Crystal & Space group & System & Theory & Remark & Result \\
\hline
AsAt3 & R-3, #148 & at a pressure of 1.5 GPa & rVV10 & - & mean atomic volume 37.9 Å^3/atom \\
CoGe & Pnma & -3% biaxial strain in the (010) plane, other dimensions held & r2SCAN & without LO-TO splitting & highest phonon wavenumber at q = 0 (without LO–TO splitting) 345 1/cm \\
Cs2BaZn2Se3S & Cm, #8 & - & rev-vdW-DF2 & - & effective mass of electrons 0.25 mₑ \\
ZrGeSb & P4/nmm, #129 & -1% [001] uniaxial strain & HSE06 & - & density of states N(E) averaged over approximately EF ± 0.2 eV 0.289 states/eV per atom; elastic strain energy 1.520 meV per atom; uniaxial normal stress (compression negative) -2.124 GPa \\
Pt6InSi & P4/mmm, #123 & - & HSE06 & - & lowest optical phonon frequency at Γ (imaginary shown as negative) -78.54 1/cm \\
Mo2Mn3Si & R-3m, #166 & keeping the Nb2Mn3Si lattice & SevenNet-l3i5 (machine-learned potential) & without LO-TO splitting & highest phonon wavenumber at q = 0 (without LO–TO splitting) 444 1/cm \\
SrPb5Te6 & C2/m, #12 & at a pressure of 1.5 GPa & PBEsol & without LO-TO splitting & highest phonon wavenumber at q = 0 (without LO–TO splitting) 134 1/cm \\
WHfMoO6 & P1, #1 & - & PBEsol & not the ground state; doubtful & lattice parameter b 5.039 Å; unit-cell parameter c 7.016 Å \\
GaBAs2 & P-4m2, #115 & - & PBEsol & - & mean atomic volume 17.8 Å^3/atom \\
half-Heusler titanium cobalt antimonide & F-43m, #216 & - & PBE0 & - & theoretical direct band gap 3.293 eV \\
NbW3S2Se6 & P3m1, #156 & - & HSE06+D3(BJ) & - & theoretical band-gap energy 0.00 eV \\
HfZr2GeC4 & P3m1, #156 & - & PBEsol & - & effective mass of electrons 0.51 mₑ \\
Cd2Sn2AsP2Sb & C2 & - & PET-OMat-S (machine-learned potential) & - & enthalpy of formation -0.07 eV per atom \\
Ta2Mo3 & I4/mmm, #139 & keeping the W2Mo3 lattice & PBEsol & - & density of states N(E) averaged over approximately EF ± 0.2 eV 0.507 states/eV per atom; isotropically averaged Drude plasma energy 7.517 eV; intraband plasma frequency ωp (E ∥ ab) 7.765 eV; c-axis Drude plasma frequency 6.994 eV; mean ρ0 × λ over crystal directions 7.532 10⁻¹⁶ Ω m²; basal-plane ρλ 7.023 10⁻¹⁶ Ω m² \\
Ru3CN2 & Amm2 & - & r2SCAN & - & lowest optical phonon frequency at Γ (imaginary shown as negative) -115.6 1/cm \\
Ru2CuAl & Pmmm, #47 & keeping the Pt2CuAl lattice & PBEsol & - & density of states N(E) averaged over approximately EF ± 0.2 eV 1.432 states/eV per atom; Fermi-surface average of vF 2.918 10⁵ m/s; isotropically averaged Drude plasma energy 5.942 eV; mean ρ0 × λ over crystal directions 5.422 10⁻¹⁶ Ω m² \\
NiSnSb & F-43m, #216 & - & SCAN & - & density of states N(E) averaged over approximately EF ± 0.2 eV 0.566 states/eV per atom; Fermi-surface average of vF 7.190 10⁵ m/s \\
TaAu & Pmma, #51 & - & vdW-DF3-opt1 & - & density of states N(E) averaged over approximately EF ± 0.2 eV 0.732 states/eV per atom; Fermi-surface average of vF 4.756 10⁵ m/s \\
BaSrSn & F-43m & - & PBEsol & doubtful: the gap is so narrow that the bands may be inverted & hole conductivity effective mass (directional harmonic mean) 0.481 mₑ \\
Sr2Hf3O8 & C2/m & - & HISS+SOC & - & theoretical band-gap energy 6.78 eV \\
MoMn2Al & Fm-3m, #225 & -1.5% (001) biaxial strain & r2SCAN & doubtful; without LO-TO splitting & highest phonon wavenumber at q = 0 (without LO–TO splitting) 323 1/cm \\
SrRhAl4Si2 & P4/mmm, #123 & - & r2SCAN & - & length of lattice vector a 4.199 Å; unit-cell parameter c 8.319 Å; theoretical density 4.015 g/cm^3; average nearest-neighbor distance 2.572 Å \\
ordered Mg0.75Hg0.25S & Cmmm, #65 & - & r2SCAN & - & mean atomic volume 18.7 Å^3/atom \\
ordered Hf0.25Zr0.75C & I4/mmm, #139 & - & PBEsol & without LO-TO splitting & highest phonon wavenumber at q = 0 (without LO–TO splitting) 608 1/cm \\